First-principles data

At the r2SCAN+rVV10 level, RaHfN$_{2}$ (space group #64) shows a density of 8.64 g/cm^3, an E$_{hull}$ (compound itself excluded from the hull) of 134 meV per atom and a cohesive energy (E$_{coh}$) of 5.89 eV/atom.
At the r2SCAN+rVV10 level, CuIn$_{5}$Al$_{4}$F$_{30}$ (space group #2) shows a density of 4.56 g/cm^3, an E$_{hull}$ (compound itself excluded from the hull) of 5 meV per atom and a cohesive energy (E$_{coh}$) of 4.62 eV/atom.
At the r2SCAN level, CaCuAl (space group #187) shows a density of 3.39 g/cm^3, an E$_{hull}$ (compound itself excluded from the hull) of 104 meV per atom, a cohesive energy (E$_{coh}$) of 3.38 eV/atom and a total density of states (TDOS) at E$_{F}$ of 0.57 per eV per atom.
According to PBEsol, Zr5CTe3 (space group Pnma) has a density of 7.17 g/cm^3, an E$_{hull}$ (compound itself excluded from the hull) of 178 meV per atom and a total density of states (TDOS) at E$_{F}$ of 0.55 per eV per atom.
At the r2SCAN level, Pt2Nb4N3 (space group P63/mmc) (no spin) shows a density of 11.71 g/cm^3, a cohesive energy (E$_{coh}$) of 6.71 eV/atom and a total density of states (TDOS) at E$_{F}$ of 0.297 per eV per atom.
According to r2SCAN, BaW$_{3}$N$_{6}$ (space group #189) has a density of 8.60 g/cm^3, an E$_{hull}$ (compound itself excluded from the hull) of 261 meV per atom, a cohesive energy (E$_{coh}$) of 5.90 eV/atom and a total density of states (TDOS) at E$_{F}$ of 0.60 per eV per atom.
At the PBEsol level, SrPtSn (space group #189) shows a density of 9.49 g/cm^3, an E$_{hull}$ (compound itself excluded from the hull) of 47 meV per atom and a total density of states (TDOS) at E$_{F}$ of 0.47 per eV per atom.
At the r2SCAN level, Ti$_{4}$Si$_{6}$SeS (space group #38) shows a density of 4.37 g/cm^3, an E$_{hull}$ (compound itself excluded from the hull) of 27 meV per atom, a cohesive energy (E$_{coh}$) of 5.11 eV/atom and a total density of states (TDOS) at E$_{F}$ of 0.19 per eV per atom.
According to r2SCAN+rVV10, IrPtB (space group #62) has a density of 18.17 g/cm^3, a cohesive energy (E$_{coh}$) of 6.82 eV/atom and a total density of states (TDOS) at E$_{F}$ of 0.504 per eV per atom.
At the r2SCAN level, Ag$_{6}$GaGe$_{9}$As$_{12}$ (space group #82) shows a density of 6.11 g/cm^3, an E$_{hull}$ (compound itself excluded from the hull) of 39 meV per atom, a cohesive energy (E$_{coh}$) of 3.23 eV/atom and a total density of states (TDOS) at E$_{F}$ of 0.14 per eV per atom.
Experimentally, Cu7S4 (anilite, Pnma) has a density of 5.68 g/cm³ (X-ray density). At the r2SCAN level, Cu$_{7}$S$_{4}$ (space group #194) (no spin) shows a density of 5.08 g/cm^3, a cohesive energy (E$_{coh}$) of 3.73 eV/atom and a total density of states (TDOS) at E$_{F}$ of 0.246 per eV per atom.
According to r2SCAN, Si(CN$_{2}$)$_{2}$ (space group #118) has a density of 1.38 g/cm^3, an E$_{hull}$ (compound itself excluded from the hull) of 215 meV per atom and a cohesive energy (E$_{coh}$) of 5.80 eV/atom.